Task: estimate the r²SCAN+rVV10 result for the (110) facet of CO2 phase I.
Answer: surface energy 0.1 J/m2

Q: What does r²SCAN give for the (01-11) facet of BaMg2P2 in P-3m1?
A: The surface energy is 0.5 J/m2.

Task: estimate the r²SCAN+U result for the (10-2) facet of NaBaCr2F9 in P21/c (remark: perhaps lowered by a distortion).
Answer: surface energy 0.6 J/m2

Q: What does r²SCAN give for the (101) surface of Zr2TiN2 in C2/m?
A: The surface energy is 1.9 J/m2.